Computed values

Al1 Ga3 P4 in P-43m, cubic, Ga-site Li, alloy with an ordered atomic arrangement by DD-RSH-CAM -> distance from the Li atom to its nearest neighbour, P (charge 0) 2.33 Å, displacement of the Li atom from the lattice site (charge 0) 0.05 Å, distance from the Li atom to its nearest neighbour, P (charge -1) 2.34 Å, displacement of the Li atom from the lattice site (charge -1) 0.02 Å, distance from the Li atom to its nearest neighbour, P (charge -2) 2.36 Å, displacement of the Li atom from the lattice site (charge -2) 0.01 Å
GaAl3P4 in P-43m, Li on Al's site, an ordered alloy by DFT-r2SCAN (remark: this charge state isn't settled) -> distance from the Li atom to its nearest neighbour, P (charge 0) 2.39 Å, displacement of the Li atom from the lattice site (charge 0) 0.06 Å